Calculated properties

compound	symmetry	system	measured	functional	remark	result
PbSe (lead selenide)	F-43m, cubic	-	PbSe (Fm-3m): formation enthalpy = -98.5 kJ/mol (298.15 K)	r2SCAN	doubtful: it includes the strain energy of another functional's geometry	E_form -0.43 eV per atom
intermetallic MgLuIn3Al3	P-4m2, tetragonal	-	-	PET-OMat-S (machine-learned potential)	-	softest optical mode frequency at q = 0 (negative if unstable) 63.15 cm-1
potassium sodium iron fluoride KNaFeF4	I4mm, tetragonal	-	-	r2SCAN	-	computed band gap 1.34 eV
hafnium zirconium oxide Hf3ZrO8	P-4m2, tetragonal	ε_biax = -1.6% in the (100) plane	-	PBEsol	-	average volume per atom 10.7 Å3/atom
HgZnS2	P3m1	-	-	PW91	-	computed band gap 0.30 eV
Ta	Im-3m	-	shear modulus = 69.2 GPa (bcc, polycrystal, 298 K), Young's modulus = 185 GPa (bcc), C11 = 260.23 GPa (cubic, single crystal, 298 K), C12 = 154.5 GPa (bcc, 298 K)	r2SCAN	-	average DOS within approximately ±0.2 eV of the Fermi level 1.254 states/eV per atom; Fermi velocity averaged over the Fermi surface 6.184 10⁵ m/s; G_VRH 67.37 GPa; Hill-averaged Young's modulus 182.1 GPa; C11 276.5 GPa; C12 168.9 GPa
TiRu3O8	C2/m	-3% uniaxial strain along [001], other dimensions held	-	r²SCAN+rVV10	-	average DOS within approximately ±0.4 eV of the Fermi level 0.603 states/eV per atom
intermetallic CoAuCu2Sn4	P3m1, trigonal	-	-	PET-OMat-S (machine-learned potential)	-	E_form -0.07 eV per atom
alpha-quartz beryllium fluoride	P3_121, trigonal	-	-	r2SCAN	without LO-TO splitting	ω_max(Γ) 861 cm-1
cadmium zinc sulfide CdZn4S5	R3m, rhombohedral	uniaxial strain ∥ [0001]: +1.5%	-	PET-MAD-S 1.6 (machine-learned potential)	-	average volume per atom 20.8 Å3/atom
tungsten molybdenum sulfide WMoS4	-	nanosheet, uniaxially strained in-plane by +2%, normal to a shortest lattice vector	-	PBE	-	computed direct band gap 1.738 eV
GeSSe	-	nanosheet, +1% in-plane biaxial strain	-	HSE06+D3(BJ)	doubtful	E_vac − E_VBM 6.54 eV
AgLi3Cl3Br	I4mm, tetragonal	uniaxial strain ∥ [110]: +1%	-	PBE	without LO-TO splitting	ω_max(Γ) 284 cm-1
intermetallic TaW7	P2/m, monoclinic	uniaxial strain ∥ [001]: -0.75%	-	PBEsol	-	first-shell Ta bond distance (max.) 2.762 Å; mean transverse normal strain 0.216 %
LaAlO3 (lanthanum aluminate)	I4/mcm, tetragonal	-	LaAlO3 (rhombohedral perovskite, R-3c): density = 6.51 g/cm³	PBE	-	cell length a 5.396 Å; c 7.684 Å; crystallographic density D_x 6.350 g/cm3; mean distance to the closest neighbouring atom 2.045 Å; shortest Al nearest-neighbor distance 1.921 Å
silver boride Ag2B	P4_2/mnm, tetragonal	-	-	PBE	-	average DOS within approximately ±0.2 eV of the Fermi level 0.370 states/eV per atom
intermetallic RuCoAl2	Fm-3m, cubic	-	-	SevenNet-0 (machine-learned potential)	-	softest optical mode frequency at q = 0 (negative if unstable) 97.12 cm-1
GaAuSbCl	R3m, rhombohedral	pressurized to 1.5 GPa	-	PET-OMat-S (machine-learned potential)	-	average volume per atom 24.9 Å3/atom
intermetallic NiPt2	Fm-3m, cubic	-	-	PBEsol	-	average volume per atom 15.2 Å3/atom
Ga3AlIn4N7P	Pm, monoclinic	ε_biax = +4.5% in the (001) plane	-	PBE	-	average volume per atom 15.4 Å3/atom
WIrO6	P4/mmm	-0.5% biaxial strain in the (100) plane	-	PET-MAD-S 1.6 (machine-learned potential)	-	strain energy per atom 0.878 meV per atom; average in-plane stress (tensile positive) -2.065 GPa
intermetallic IrRhNiAl3	P3m1, trigonal	-	-	PBE	-	average DOS within approximately ±0.2 eV of the Fermi level 0.535 states/eV per atom
intermetallic Mn2Fe3Co3	Pmm2, orthorhombic	-	-	PBEsol	doubtful	average DOS within approximately ±0.2 eV of the Fermi level 1.223 states/eV per atom; spin polarization near the Fermi level 20.04 %; largest local spin magnetic moment μ_spin 1.545 μ_B
Rb2S	Pnma	-	-	r2SCAN	doubtful: it includes the strain energy of another functional's geometry	structural energy difference relative to the Fm-3m form 13.42 meV per atom